DFT results

According to LDA, AgCuI2 (P-4m2) (remark: doubtful: it includes the strain energy of another functional's geometry) has a mixing enthalpy with respect to F-43m CuI and F-43m AgI of 8.760 meV atom⁻¹. According to PBE, NiIrSi2 (Pmc2_1) has an electronic density of states near the Fermi level (within about 0.2 eV) of 0.338 states/eV per atom.